Na5Fe3F14 (P21/c) by r2SCAN+U => hole mass along the a-axis 23 mₑ, effective hole mass parallel to b 28 mₑ
Na5CeS4 (Immm) by r2SCAN+rVV10 => hole mass along the a-axis 28 mₑ
cesium lanthanum double tungstate (CsLaW2O8) (C2/c) by r2SCAN => hole effective mass at 13° from the c axis 2.0 mₑ, hole effective mass at 13° from the normal to the bc plane 3.8 mₑ, effective hole mass parallel to b 11 mₑ
K2HgBr2Cl2 (Pbam) by r2SCAN+rVV10 => effective mass of holes in the c direction 1.7 mₑ, effective hole mass parallel to b 4.0 mₑ, hole mass along the a-axis 7.6 mₑ
copper silver selenide (AgCuSe) (Cm) by r2SCAN => effective hole mass parallel to b 0.34 mₑ, hole mass along an axis tilted 11° from [101] 2.3 mₑ, hole mass along an axis tilted 23° from [10−1] 3.0 mₑ
Ti3O8S (P1) by r2SCAN+U => effective mass of holes at 14° to the a-axis 5.3 mₑ, valence-band hole effective mass at an angle of 15° to the reciprocal axis c* 12 mₑ, hole mass 5° off the (010) normal 15 mₑ
Na2GaCrF8 (Cmmm) by r2SCAN+U => hole mass along the a-axis 31 mₑ
VFeMgO4 (P4_1) by r2SCAN+U => hole eff. mass (ab plane) 3.3 mₑ, effective mass of holes in the c direction 10 mₑ